Calculated properties

Within derived from the RPA on the volume (on r2SCAN's orbitals), Mg6SiO8 (space group Fm-3m) is found to have a density (RPA) of 3.505 g/cc.

F₂Mg₅O₈Si₂ (space group P2₁/c) was studied in derived from the RPA on the volume (on r2SCAN's orbitals), where its density (RPA) equals 3.204 g/cc. In the lab, it shows a density of 3.136 g/cm³ (chondrodite, 298 K, X-ray diffraction).

normal spinel magnesium aluminum oxide was studied in derived from the RPA on the volume (on r2SCAN's orbitals), where its density (RPA) equals 3.549 g/cc. In the lab, it shows a density of 3.55 g/cm³ (spinel).

Mg₆O₈Ti (space group Fm3̄m) was studied in derived from the RPA on the volume (on r2SCAN's orbitals), where its density (RPA) equals 3.557 g/cc.

HfMoSi (space group Pnma) was studied in derived from the RPA on the volume (on r2SCAN's orbitals), where its density (RPA) equals 10.24 g/cc.

Within derived from the RPA on the volume (on r2SCAN's orbitals), TiAl3-type Ni₃Ta is found to have a density (RPA) of 12.08 g/cc.

2H-barium nickelate (space group P6₃/mmc) was studied in derived from the RPA on the volume (on r2SCAN's orbitals), where its density (RPA) equals 6.13 g/cc.

Within derived from the RPA on the volume (on r2SCAN's orbitals), BaTe₂Tl₂ (space group P3̄m1) is found to have a density (RPA) of 6.596 g/cc.

Na2WO4 (space group Fd-3m) was studied in derived from the RPA on the volume (on PBEsol's orbitals), where its density (RPA) equals 5.19 g/cc.

Within derived from the RPA on the volume (on r2SCAN's orbitals), B2 thorium monotelluride is found to have a density (RPA) of 10.57 g/cc. Experiment gives it a density of 10.61 g/cm³ (CsCl type, X-ray density).

Within derived from the RPA on the volume (on r2SCAN's orbitals), L12 MnNi₃ (space group Pm3̄m) is found to have a density (RPA) of 8.33 g/cc.

Within derived from the RPA on the volume (on r2SCAN's orbitals), BeCu₂I₄ (space group I4̄2m) is found to have a density (RPA) of 5.257 g/cc.

Ba₃O₆Sc₂ (space group I4/mmm) was studied in derived from the RPA on the volume (on r2SCAN's orbitals), where its density (RPA) equals 5.40 g/cc.

Within derived from the RPA on the volume (on r2SCAN's orbitals), švenekite (calcium dihydrogen arsenate) is found to have a density (RPA) of 3.304 g/cc.

Within derived from the RPA on the volume (on r2SCAN's orbitals), Mo₂S₃Te (space group P3m1) is found to have a density (RPA) of 5.91 g/cc.

Ag2GeSeS2 (space group Cmc21) was studied in derived from the RPA on the volume (on r2SCAN's orbitals), where its density (RPA) equals 5.13 g/cc.